Within LDA, Bi in Si(001) (strain −1%, Δμ_Br = −0.4 eV) is found to have a surface energy γ of 0.644 J/m2, a chemical potential at which the surface clears of -1.10 eV, a mean surface stress ⟨f⟩ of 0.279 N/m, a distance from a phase boundary of 0.70 eV and an energy change upon segregation ΔE_seg of -1.80 eV.